DFT results

| Crystal | Space group | System | Theory | Mean nearest-neighbour distance [Å] | Slab thickness d between the centres of the outermost atoms [Å] | Shortest interatomic distance d_min [Å] |
|---|---|---|---|---|---|---|
| delta′-NbN (10-10) surface | P6_3/mmc, No. 194 | d_slab = 10.3 Å | GGA-PBE | 2.169 | 9.081 | 2.134 |
| Cu3Au-type HfRh3 (111) surface | - | d_slab = 9.1 Å | GGA-PBE | 2.703 | 6.726 | 2.697 |
| Ru2Si | Pnma | (001) surface, 7.4 Å film | GGA-PBEsol | 2.420 | 5.882 | 2.340 |
| RuCu2Al6 (10-10) surface | P-3m1, No. 164 | d_slab = 3.5 Å | GGA-PBE | 2.437 | 2.287 | 2.380 |